Within PET-OMAD-S+D3(BJ) (machine-learned potential), As2SSe2 in R-3m is found to have a shear modulus (Hill average) of 29.77 GPa, a Young's modulus (Hill average) of 75.93 GPa, an elastic constant C11 of 108.4 GPa, an elastic constant C12 of 36.72 GPa, an elastic constant C13 of 38.33 GPa and an elastic constant C33 of 72.05 GPa.

Within PET-OMat-S (machine-learned potential), In2ScAlO6 in R-3 is found to have a lowest optical phonon at the zone centre (negative if imaginary) of 98.47 cm⁻¹, a mean lattice thermal conductivity at 300 K of 3.768 W/(m K), a lattice thermal conductivity across the c axis at 300 K of 3.827 W/(m K), a lattice thermal conductivity along the c axis at 300 K of 3.651 W/(m K) and a mean lattice thermal conductivity at 300 K with a single isotope of each element of 3.770 W/(m K).

Within GGA-PBEsol, CsZn4Bi3 in P4/mmm is found to have a lowest optical phonon at the zone centre (negative if imaginary) of -45.64 cm⁻¹.

Within PET-OMAD-S+D3(BJ) (machine-learned potential), Na2BrCl in P4/nmm (2 + 2 superlattice) is found to have a volume of 22.8 Å³/atom.